Calculated properties

* unmodified RuAl (110) surface, ordered monolayer of the carboxylic acid C5H10O2 (R-COOH → RCOO* + ½ H2, R = butyl), 5.32 molecules per nm², 2 per cell: BEEF-vdW on rev-vdW-DF2 geometries (remark: this kind of calculation missed its lab check; r2SCAN+rVV10's magnetism here may be an artefact; such changes were mostly too negative) change in work function on coating -1.47 eV
* bare Al(111), ordered monolayer of the carboxylic acid C12H24O3 (R-COOH → RCOO* + ½ H2, R = 11-hydroxyundecyl), 4.84 molecules per nm², 1 per cell: BEEF-vdW on rev-vdW-DF2 geometries (remark: this kind of calculation missed its lab check; such changes were mostly too negative; a thicker slab binds a little more weakly; its size may be too small, as electrons may leak into the layer) change in work function on coating -2.32 eV